According to LAK on r2SCAN geometries, an In atom (neighbours O at 2.07, 2.09, 2.16, 2.17 and 2.21 Å; nearest metal Ga at 3.00 Å; 5.84 Å from the defect) at an O vacancy holding one H (charge 0; as H on metal; the missing O was bonded to 1 In, 1 Ga and 1 Zn; nearest metals Ga at 1.7 Å, Zn at 2.2 Å, In at 2.6 Å, Zn at 3.1 Å and Zn at 3.5 Å) in InGaZnO4 (amorphous, low density, 5.53 g/cm³) (remark: a learned potential made the glass; this form is never the stable one in HSE06) has an atomic s spin population ρs in the PAW sphere of 0.005 electrons, an on-site p spin magnetisation within the PAW radius of 0.003 electrons and a d component of the site-projected spin magnetisation (PAW sphere) of 0.001 electrons.